DFT results

[DFT (r2SCAN)] MnFeCo2(110) slab (No. 225): work function = 4.71 eV
[DFT (r2SCAN)] MgTi4Mn2 (R-3m), (01-15) surface: work function = 3.51 eV